When In2Ni3Sb [No. 191] is calculated with HSE, the density of states within about 0.2 eV of the Fermi level is 0.440 states/eV per atom.
We ran rSCAN on TiV2Au [F-43m] (on the lattice of TiV2Ir) and found that its density of states within about 0.2 eV of the Fermi level is 1.141 states/eV per atom and its mean Fermi velocity is 2.368 10⁵ m/s.
When CuIr3 [No. 166] is calculated with r²SCAN, the density of states within about 0.2 eV of the Fermi level is 0.753 states/eV per atom, the mean Fermi velocity is 5.850 10⁵ m/s, the shear modulus (Hill average) is 165.3 GPa, the Young's modulus (Hill average) is 421.3 GPa, the elastic constant C11 is 604.4 GPa and the elastic constant C12 is 184.5 GPa.
We ran r²SCAN on Ag2EuSi2 [No. 139] and found that its density of states within about 0.2 eV of the Fermi level is 0.931 states/eV per atom, its spin polarisation near the Fermi level is 71.24 % and its largest spin moment on one atom is 6.781 μB.
When Ir6Hf2C [No. 225] is calculated with r²SCAN, the density of states within about 0.2 eV of the Fermi level is 0.403 states/eV per atom.
When CdHf5 [No. 123] (+2% uniaxial strain along [100]) is calculated with r²SCAN, the density of states within about 0.2 eV of the Fermi level is 1.115 states/eV per atom, the energy relative to the unstrained cell is 2.964 meV/atom and the uniaxial stress, positive in tension is 2.103 GPa.
When Cu2IrMg [No. 123] is calculated with TM, the density of states within about 0.2 eV of the Fermi level is 0.525 states/eV per atom and the mean Fermi velocity is 5.121 10⁵ m/s.
We ran BEEF-vdW on MoHfSi [No. 189] (on the lattice of TaMoSi) and found that its density of states within about 0.2 eV of the Fermi level is 0.943 states/eV per atom.